First-principles data

## MgHfAg4 (space group Cmmm)
optB88-vdW results
remark: without LO-TO splitting
highest zone-center phonon: 240 cm⁻¹

## Ge5Si3 (space group Pm)
GFN1-xTB (tight binding) results
remark: without LO-TO splitting
highest zone-center phonon: 329 cm⁻¹

## TeO3 (space group R-3c), under 4 GPa
PET-OMAD-S (machine-learned potential) results
remark: without LO-TO splitting
highest zone-center phonon: 752 cm⁻¹

## MnGaGe (space group P4/nmm), strained +0.75% in shear between [110] and [001]
DFT-PBEsol results
remark: without LO-TO splitting
highest zone-center phonon: 278 cm⁻¹

## MgNb2Ni3 (space group P4/mmm), (001) biaxial strain, ε = +0.8%
PET-OMAD-S (machine-learned potential) results
remark: without LO-TO splitting
highest zone-center phonon: 277 cm⁻¹

## W2Mo4RuCu (space group Pmmm)
DFT-PBEsol results
remark: without LO-TO splitting
highest zone-center phonon: 276 cm⁻¹

## Cu2SnSiS4 (space group I-42m)
DFT (r2SCAN) results
remark: without LO-TO splitting
highest zone-center phonon: 493 cm⁻¹

## Ruddlesden-Popper Ba2PbO4 (space group I4/mmm)
DFT (r2SCAN) results
remark: without LO-TO splitting
highest zone-center phonon: 557 cm⁻¹